First-principles data

At the HSE06 level, Y2TeS2 in Immm shows a ΔEf of -2.12 eV per atom. According to r2SCAN, Nb8K3O10F4 in P4mm has a ΔEf of -2.62 eV per atom. At the r²SCAN+U level, Al4Fe2O9 in P-3c1 shows a ΔEf of -2.79 eV per atom. At the r²SCAN+rVV10 level, Fe4TaHf in P-3m1 shows a ΔEf of -0.16 eV per atom.